Computed values

formula	system	functional	remark	mean Born effective charge of Na along a [e]	mean Born effective charge of Na along b [e]	mean Born effective charge of Na along c [e]	mean Born effective charge of La along a [e]	mean Born effective charge of La along b [e]	mean Born effective charge of La along c [e]
Ruddlesden-Popper phase Sr5Ti4O13 with 2 La-for-Sr and 2 Na-for-Sr substitutions per 2 formula units	lowest-energy arrangement found, stress-free, in P1, axes from the undistorted RP structure with a ≤ b	PBEsol on r2SCAN+rVV10 geometries	not checked against measurements; its symmetry isn't settled	1.09	1.09	1.56	4.26	4.33	3.48